Simulation summary

We ran r2SCAN+U fit to orders, Monte Carlo on FeP$_{2}$O$_{6}$ (space group C2/c, No. 15) and found that its T_N (fit to magnetic configurations) is 11 K.

When boron trioxide (space group Fdd2, No. 43) is calculated with TASK, the calculated smallest vertical gap minus fundamental gap at the TASK level is 0.17 eV.

We ran r2SCAN+rVV10 on CaZn$_{2}$Bi$_{2}$ (space group P$\bar{3}$m1, No. 164) and found that its heat of formation is -0.35 eV atom⁻¹.

When CsNiF4 (space group Pmma) is calculated with r2SCAN+U, the calculated minimum direct energy gap is 1.71 eV.